## In3AsSe3 (Cm), (3 1 0) facet
r2SCAN+rVV10 results
surface formation energy: 0.58 J/m²

## InSb3Se6 (P2_1/m), (1 0 -2) facet
r2SCAN+rVV10 results
surface formation energy: 0.29 J/m²

## Fe7Ge (Fm-3m), (1 1 1) facet
DFT (r2SCAN) results
surface formation energy: 2.04 J/m²

## Ta6Mo5Ir (Immm), (0 0 1) facet
DFT (r2SCAN) results
surface formation energy: 2.91 J/m²